{"formula": "Ba3Au2In", "sg": "P4/mmm", "xc": "r²SCAN", "field gradient Vzz (Au) [×10²¹ V/m²]": -0.68, "field gradient's asymmetry (Au)": 0.00, "quadrupole coupling size (Au) [MHz]": 9.04, "highest NQR line (Au) [MHz]": 4.52}
{"formula": "Sb2S3O12", "sg": "P21/c, monoclinic", "case": "Cu_i defect", "xc": "r2SCAN with HSE06 band edges", "transition level above valence band (+3/+2) [eV]": 0.49}
{"formula": "Zn4TiHf", "sg": "Pmmm, orthorhombic", "xc": "r²SCAN", "slowest magnon speed [km/s]": 14}
{"formula": "IrCa2Si3", "sg": "Fmmm, orthorhombic", "xc": "r²SCAN", "field gradient Vzz (Ir) [×10²¹ V/m²]": 37.5, "field gradient's asymmetry (Ir)": 0.01, "quadrupole coupling size (Ir) [MHz]": 740, "highest NQR line (Ir) [MHz]": 370}
{"formula": "PuNF", "sg": "P4/nmm, tetragonal", "xc": "r²SCAN", "site moments (Pu) [μB]": 3.69}
{"formula": "Pt2YSi", "sg": "Pnma, orthorhombic", "xc": "r²SCAN", "field gradient Vzz (Pt) [×10²¹ V/m²]": -17.2, "field gradient's asymmetry (Pt)": 0.41, "field gradient's asymmetry (Si)": 0.33}
{"formula": "film of GeSb2Te4 (0001) on ZrSe3 (001)", "xc": "r2SCAN+rVV10 with HSE06 band edges", "remark": "this method missed its lab check", "conduction offset (film less substrate) [eV]": 0.11}
{"formula": "Pd3Pt2Au", "sg": "P4/mmm", "xc": "r²SCAN", "universal anisotropy index": 1.3}
{"formula": "anyuiite (Pb2Au)", "xc": "r²SCAN", "field gradient Vzz (Au) [×10²¹ V/m²]": -15.3, "field gradient's asymmetry (Au)": 0.00, "quadrupole coupling size (Au) [MHz]": 202, "highest NQR line (Au) [MHz]": 101, "field gradient's asymmetry (Pb)": 0.44}
{"formula": "ScCu2GdO2Se2", "sg": "P4mm, tetragonal", "xc": "r2SCAN + spin-orbit coupling", "orbital moments (spins along c, Gd) [μB]": 0.017, "orbital moments (spins along a, Gd) [μB]": 0.018}
{"formula": "Zr2Fe5AlB2", "sg": "Pbam", "xc": "r2SCAN + spin-orbit coupling", "orbital moments (spins along c, B) [μB]": 0.000, "orbital moments (spins along b, B) [μB]": -0.002}
{"formula": "Rb2MnSe2S", "sg": "P-1", "xc": "r²SCAN", "remark": "With all its spins parallel, the crystal lies 31 meV per spin above this order in r2SCAN+rVV10, which is far less than in the model. So its spins don't follow the model, and none of these values can be relied on", "slowest magnon speed [km/s]": 4.6}
{"formula": "PdFeSi", "sg": "P4/nmm, tetragonal", "xc": "r2SCAN + spin-orbit coupling", "magnetic anisotropy constant [MJ/m³]": 1.06, "magnetic anisotropy energy [meV per magnetic atom]": 0.26, "magnetic anisotropy field [T]": 4.6, "magnetic hardness parameter": 2.00, "bound on the energy product [kJ/m³]": 66}
{"formula": "InLi4AsO6", "sg": "C2, monoclinic", "case": "Mg_In defect, at the allowed chemical potentials that minimize its formation energy", "xc": "r2SCAN with HSE06 band edges", "remark": "further charges may be stable", "formation energy with Fermi level at valence band top (charge 0) [eV]": 0.84, "formation energy with Fermi level at valence band top (charge -1) [eV]": 2.07}
{"formula": "FeLi2Br4", "sg": "Cmmm, orthorhombic", "xc": "HSE06", "calculated least direct gap [eV]": 3.92}
{"formula": "film of PbSe (110) on Gd3Ga5O12 (110)", "xc": "r2SCAN+rVV10 with HSE06 band edges", "remark": "4f levels left out; this method missed its lab check", "conduction offset (film less substrate) [eV]": -2.16}
{"formula": "AuPd3La2", "sg": "Fmmm, orthorhombic", "xc": "r²SCAN", "field gradient Vzz (Au) [×10²¹ V/m²]": 30.1, "field gradient's asymmetry (Au)": 0.40, "quadrupole coupling size (Au) [MHz]": 398, "highest NQR line (Au) [MHz]": 204}
{"formula": "cubic C (110) on B6P (10-11)", "xc": "r2SCAN+rVV10", "work of separation [J/m²]": 3.82, "interface dipole [eV]": 0.01}
{"formula": "CuSmBaS3", "sg": "Cmcm, orthorhombic", "xc": "GW (G0W0 from r2SCAN)", "remark": "4f levels left out", "calculated least direct gap [eV]": 2.57}
{"formula": "NpAuKS3", "sg": "Cmcm, orthorhombic", "case": "197Au Mössbauer spectroscopy", "xc": "r2SCAN+rVV10", "quadrupole splitting (Au) [mm/s]": -2.14, "field gradient Vzz (Au) [×10²¹ V/m²]": -20.0, "field gradient's asymmetry (Au)": 0.26}
{"formula": "Ir5Mg3B2", "sg": "P4/mbm, tetragonal", "xc": "r²SCAN", "field gradient's asymmetry (B)": 0.13}
{"formula": "3C-SiC", "sg": "F-43m", "case": "As on Si's site", "xc": "HSE06", "remark": "further charges may be stable", "transition level above valence band (+1/0) [eV]": 2.19, "expt.": "SiC (4H, P63mc): defect level below the conduction band 66.8 meV (for As, donor, hexagonal site)"}
{"formula": "Au2Cs4Te", "sg": "I-42d, tetragonal", "case": "197Au Mössbauer spectroscopy", "xc": "r²SCAN", "quadrupole splitting (Au) [mm/s]": 0.21, "field gradient Vzz (Au) [×10²¹ V/m²]": 1.78, "field gradient's asymmetry (Au)": 0.88}
{"formula": "Ra2EuBiO6", "sg": "R-3", "xc": "HSE06", "calculated band gap [eV]": 3.23}
{"formula": "HfEuLi2F8", "sg": "I-4, tetragonal", "xc": "r2SCAN + spin-orbit coupling", "magnetic anisotropy constant [MJ/m³]": -0.30, "magnetic anisotropy energy [meV per magnetic atom]": -0.27}
{"formula": "amorphous Si3N4", "case": "Se_Si defect", "xc": "HSE06", "remark": "this method failed its lab check in oxides; a learned potential made the glass; the carrier often lies away from the defect", "standard deviation over sites of the transition level above valence band (+2/0) [eV]": 0.34}
{"formula": "AuCu14Ge", "sg": "Amm2, orthorhombic", "xc": "r²SCAN", "field gradient Vzz (Au) [×10²¹ V/m²]": -11.5, "field gradient's asymmetry (Au)": 0.84, "quadrupole coupling size (Au) [MHz]": 152, "highest NQR line (Au) [MHz]": 84.3}
{"formula": "SrCaAu2Ge2", "sg": "P-3m1", "xc": "r²SCAN", "highest NQR line (Ge) [MHz]": 1.55}
{"formula": "Rb3Ge2H4", "sg": "C2/c, monoclinic", "xc": "r2SCAN+rVV10", "formation energy [eV per atom]": -0.15}
{"formula": "AuCs4SF", "sg": "I4mm, tetragonal", "case": "197Au Mössbauer spectroscopy", "xc": "r2SCAN+rVV10", "quadrupole splitting (Au) [mm/s]": 0.01, "field gradient Vzz (Au) [×10²¹ V/m²]": 0.052, "field gradient's asymmetry (Au)": 0.00}
{"formula": "Cd2HgTe2Se", "sg": "Cmc21, orthorhombic", "xc": "r2SCAN+rVV10", "rms displacement at 298 K (Te, a) [Å]": 0.144, "rms displacement at 298 K (Te, b) [Å]": 0.142, "rms displacement at 298 K (Te, c) [Å]": 0.138, "rms displacement at 298 K (Se, a) [Å]": 0.135, "rms displacement at 298 K (Se, b) [Å]": 0.146, "rms displacement at 298 K (Se, c) [Å]": 0.147}
{"formula": "ReRb6P4", "sg": "P63mc, hexagonal", "xc": "r2SCAN+rVV10", "resistivity times mean free path along worst axis [×10⁻¹⁶ Ω m²]": 543}